Computed values

compound & space group & system & theory & remark & ΔE$_f$ [eV] \\
\hline
triclinic Al$_{10}$As$_4$PSb$_5$ & P1, no. 1 & Al$_\text{i}$ (q = 0) center, 40-atom cell, μ$_i$ = μ$_i$(pure element) & WC & doubtful: it includes the strain energy of another functional's geometry & 2.3 \\
FeB-type titanium monosilicide & Pnma, no. 62 & v$_\text{Ti}$ (q = 0) center, 32-atom simulation cell, Ti-rich chemical potentials & MACE-MPA-0 (machine-learned potential) & - & 3.0 \\
tetragonal LaSbTe & P4/nmm, no. 129 & v$_\text{Te}$ (q = 0) center, 24-atom cell, μ$_i$ = μ$_i$(pure element) & MACE-MPA-0 (machine-learned potential) & - & 2.6 \\
InGaPAs & R3m & neutral In-on-As antisite, under -0.75% of biaxial strain in the (0001) plane (on the ordered crystal's own axes), 28-atom cell, from the pure elements & PET-OMat-S (machine-learned potential) & - & 2.2 \\
tetragonal GeSi$_2$Sn & P$\bar{4}$m2, no. 115 & Sn$_\text{Si}$ (q = 0) center, in-plane strain: +2.4% biaxial, plane: (001), cell size: 32 atoms, μ$_i$ = μ$_i$(pure element) & MACE-MPA-0 (machine-learned potential) & - & 0.1 \\
rhombohedral CdTe$_2$Zn & R3m, no. 160 & Te$_\text{i}$ (q = 0) center, 28-atom cell, μ$_i$ = μ$_i$(pure element) & PBE+D3(BJ) & doubtful: it includes the strain energy of another functional's geometry & 1.6 \\
In4GaAlP6 & Pm & neutral H interstitial, 24-atom cell, from the pure elements & DFT (r2SCAN) & doubtful: it includes the strain energy of another functional's geometry & 1.7 \\
rhombohedral HgPbS$_2$ & R3m, no. 160 & Hg$_\text{Pb}$ (q = 0) center, 28-atom cell, μ$_i$ = μ$_i$(pure element) & DFT (PBEsol) & - & 0.8 \\
orthorhombic CSi$_5$Sn$_2$ & Cmm2, no. 35 & v$_\text{Si}$ (q = 0) center (site 1 of 3), 32-atom cell, μ$_i$ = μ$_i$(pure element) & DFT (PBE) & doubtful: it includes the strain energy of another functional's geometry & 0.5 \\
tetragonal BaO$_6$PbTi$_2$ & P4mm, no. 99 & v$_\text{Ti}$ (q = 0) center, 30-atom cell, μ$_i$ = μ$_i$(pure element) & PET-MAD-S 1.6 (machine-learned potential) & - & 13.4 \\
trigonal molybdenum phosphide (MoP) & P3m1, no. 156 & Mo$_\text{P}$ (q = 0) center, (0001) biaxial strain ε = +2.4%, 36-atom cell, P-rich limit & MACE-MPA-0 (machine-learned potential) & - & 4.8 \\
tetragonal AsIn$_2$P & P$\bar{4}$m2, no. 115 & As$_\text{i}$ (q = 0) center, 32-atom cell, μ$_i$ = μ$_i$(pure element) & PET-OMat-S (machine-learned potential) & - & 2.4 \\
zinc blende GeSi & - & v$_\text{Ge}$ (q = 0) center, 32-atom simulation cell, Ge-rich chemical potentials & PET-OMat-S (machine-learned potential) & - & 3.5 \\
rhombohedral C$_2$HfSi & R3m, no. 160 & Hf$_\text{Si}$ (q = 0) center, biaxial ε$_∥$ = +2.25%, (0001) plane in the ordered lattice's basis, cell size 28 atoms, μ$_i$ at pure-element values & DFT (LDA) & doubtful: it includes the strain energy of another functional's geometry & -1.2 \\
Cd5ZnSSe5 & P3m1 & neutral Cd vacancy (site 3 of 5), 36-atom cell, from the pure elements & PBE+D3(BJ) & doubtful: it includes the strain energy of another functional's geometry & 3.4 \\
tetragonal Al$_3$Ru$_2$ & I4/mmm, no. 139 & v$_\text{Al}$ (q = 0) center (next to 6 Al and 8 Ru), 45-atom simulation cell, Ru-rich chemical potentials & DFT (r2SCAN) & - & 3.3 \\
tetragonal NbO$_4$Ti & P$\bar{4}$2$_1$m, no. 113 & v$_\text{O}$ (q = 0) center (next to 1 Nb and 2 Ti), 24-atom cell, μ$_i$ = μ$_i$(pure element) & DFT (PBE) & doubtful: it includes the strain energy of another functional's geometry & 5.6 \\
Sn3CuO4 & P4mm & neutral Cu vacancy, 32-atom cell, from the pure elements & PBE+D3(BJ) & - & 0.5 \\
monoclinic Fe$_2$HfMgRe$_2$ & Pm, no. 6 & v$_\text{Fe}$ (q = 0) center (site 1 of 3), 36-atom cell, μ$_i$ = μ$_i$(pure element) & DFT (r2SCAN) & doubtful: it includes the strain energy of another functional's geometry & 2.1 \\
orthorhombic SiSn & Imm2, no. 44 & v$_\text{Si}$ (q = 0) center (site 3 of 3), 30-atom simulation cell, Si-rich chemical potentials & DFT (r2SCAN) & - & 1.1 \\
rhombohedral Ge$_2$SiSn & R3m, no. 160 & Ge$_\text{i}$ (q = 0) center, 28-atom cell, μ$_i$ = μ$_i$(pure element) & MACE-MPA-0 (machine-learned potential) & - & 2.1 \\
orthorhombic IrO$_5$W & Amm2, no. 38 & Ir$_\text{W}$ (q = 0) center, 28-atom cell, μ$_i$ = μ$_i$(pure element) & vdW-DF2 & doubtful: it includes the strain energy of another functional's geometry & 5.2 \\
MoSi2C3 & P3m1 & neutral Si vacancy (site 4 of 4), 48-atom cell, from the pure elements & DFT (PBEsol) & - & 5.8 \\
nevskite (bismuth monoselenide) & - & v$_\text{Bi}$ (q = 0) center (site 3 of 3), 36-atom simulation cell, Se-rich chemical potentials & SevenNet-0+D3(BJ) (machine-learned potential) & - & 1.2 \\
rhombohedral MgPbSeTe & R3m, no. 160 & v$_\text{Se}$ (q = 0) center, 28-atom cell, μ$_i$ = μ$_i$(pure element) & DFT (r2SCAN) & - & 2.9 \\
In2Al3Sb5 & Cm & neutral Sb vacancy (site 3 of 5), 30-atom cell, from the pure elements & PBE+D3(BJ) & doubtful: it includes the strain energy of another functional's geometry & 3.2 \\
rhombohedral Al$_2$GaO$_6$Sc & R3, no. 146 & v$_\text{O}$ (q = 0) center (site 2 of 2), 40-atom cell, μ$_i$ = μ$_i$(pure element) & rSCAN & doubtful: it includes the strain energy of another functional's geometry & 6.3 \\
hexagonal Ga$_3$Hf$_5$ & P6$_3$/mcm, no. 193 & v$_\text{Hf}$ (q = 0) center (15-fold site), 32-atom simulation cell, Ga-rich chemical potentials & DFT (PBE) & - & 2.7 \\
beta-silicon carbide & - & C$_\text{Si}$ (q = 0) center, 54-atom simulation cell, C-rich chemical potentials & DFT (PBEsol) & - & 3.1 \\
cubic Al$_3$InN$_4$ & Pm$\bar{3}$m, no. 221 & v$_\text{N}$ (q = 0) center (next to 6 Al), 32-atom cell, μ$_i$ = μ$_i$(pure element) & DFT (PBE) & - & 5.4 \\
trigonal AlInN$_3$Sc & P3m1, no. 156 & v$_\text{Al}$ (q = 0) center, 24-atom cell, μ$_i$ = μ$_i$(pure element) & DFT (r2SCAN) & doubtful: it includes the strain energy of another functional's geometry & 7.8 \\
Sn3ZnO4 & Pmm2 & neutral O vacancy (next to 4 Sn), 32-atom cell, from the pure elements & r2SCAN+D3(BJ)-ATM & doubtful: it includes the strain energy of another functional's geometry & 4.5 \\